First-principles data

crystal & space group & functional & remark & CBM effective mass [m0] \\
\hline
tetragonal KLi$_{2}$SbSe$_{4}$ & #121 & r2SCAN & - & 0.56 \\
hexagonal Cl$_{2}$HY & #194 & r2SCAN+D3(BJ) & - & 1.58 \\
cubic AlIrOsTi & #216 & HLE17 & doubtful: the gap is so narrow that the bands may be inverted & 0.30 \\
cubic BrCs$_{3}$O$_{4}$S & #215 & r2SCAN & - & 0.49 \\
trigonal Br$_{6}$GeRbSc & #149 & LDA & doubtful & 8.60 \\
tetragonal B$_{2}$C$_{2}$Sr & #140 & PBEsol & doubtful: the gap is so narrow that the bands may be inverted & 0.78 \\
tetragonal Cs$_{4}$CuO$_{2}$RbTe & #123 & r2SCAN & - & 0.52 \\
tetragonal ordered Cs$_{0.5}$K$_{1.5}$S & #115 & PBEsol & - & 0.36 \\
trigonal Cd$_{4}$MgS$_{6}$Zn & #156 & r2SCAN & - & 0.19 \\
tetragonal F$_{4}$La$_{2}$Se$_{2}$Sr & #139 & r2SCAN & - & 0.55 \\
trigonal Cd$_{3}$PbS$_{3}$Te & #156 & r2SCAN & - & 0.26 \\
trigonal SeTe$_{2}$Zn$_{3}$ & #156 & mBJ & - & 0.20 \\
tetragonal AgAsSc$_{2}$Se$_{2}$ & #119 & PBEsol & - & 1.08 \\
triclinic Mg$_{3}$S$_{2}$Se$_{2}$Te$_{2}$Zn$_{3}$ & #1 & r2SCAN & - & 0.19 \\
Sn2Bi2Te2S3 & Cm & AM05 & doubtful: the gap is so narrow that the bands may be inverted & 0.27 \\
tetragonal BeBr$_{4}$Cu$_{2}$ & #121 & r2SCAN & - & 0.28 \\
cubic AsRhTi & #216 & mBEEF & - & 0.60 \\
monoclinic As$_{3}$ScSe$_{4}$Te$_{2}$ & #8 & LDA & doubtful: the gap is so narrow that the bands may be inverted & 0.29 \\
monoclinic MgPbSSe & #12 & PBEsol & - & 0.28 \\
tetragonal As$_{4}$Cd$_{2}$SiSn & #82 & HISS & - & 0.07 \\
InGaS2 & C2/c & r2SCAN & - & 0.29 \\
NaAgN2O6 & R-3 & mBJ & - & 3.32 \\
YInNb2O8 & P2 & PBEsol & - & 1.91 \\
tetragonal GeN$_{8}$Y$_{6}$Zn & #111 & PBEsol & - & 0.27 \\
orthorhombic Ag$_{2}$Li$_{2}$S$_{4}$Ti & #21 & HSE06 & doubtful & 0.79 \\
orthorhombic ordered In$_{0.75}$Ga$_{0.25}$S & #63 & r2SCAN & - & 0.44 \\
KNaSnF6 & P312 & HSE06 & - & 0.70 \\
rhombohedral BiCsF$_{6}$Rb$_{2}$ & #146 & mBEEF & - & 1.65 \\
rhombohedral AuNSr$_{2}$ & #166 & mTASK & - & 0.27 \\
monoclinic Ga$_{2}$S$_{3}$Te$_{2}$ & #12 & HSE06+D3(BJ) & - & 0.36 \\
Sr2AlNbO6 & P4/mmm & r2SCAN+rVV10 & - & 0.43 \\
orthorhombic As$_{3}$Cs$_{4}$Mg$_{2}$PZn$_{2}$ & #42 & PBEsol & - & 0.20 \\